{"compound": "orthorhombic Zn₈Ru₃Y₃", "space_group": "Immm, #71", "method": "DFT-r2SCAN", "interband ε_2 at 3 eV": 9.3, "interband ε_2 at 5 eV": 7.0}
{"compound": "NiCu2Ga8", "space_group": "C2/m", "method": "DFT-r2SCAN", "interband ε_2 at 3 eV": 14, "interband ε_2 at 5 eV": 5.2}
{"compound": "cubic Ru₃ThC", "space_group": "Pm3̄m, #221", "method": "DFT-r2SCAN", "interband ε_2 at 0.5 eV": 32, "interband ε_2 at 0.75 eV": 32, "interband ε_2 at 1 eV": 23, "interband ε_2 at 1.25 eV": 17, "interband ε_2 at 1.5 eV": 16, "interband ε_2 at 2 eV": 16}
{"compound": "SrNi2Al9", "space_group": "P6/mmm", "method": "DFT-r2SCAN", "interband ε_2 at 0.5 eV": 50, "interband ε_2 at 0.75 eV": 32, "interband ε_2 at 1 eV": 22, "interband ε_2 at 1.25 eV": 31, "interband ε_2 at 1.5 eV": 32, "interband ε_2 at 2 eV": 41}